Simulation summary

According to PET-OMat-S (machine-learned potential), a neutral Pt vacancy (next to 4 Bi, 1 La and 3 Lu) in LuLaPt2Bi2 (R3m) (24-atom cell, from the pure elements) has a formation energy of 1.8 eV.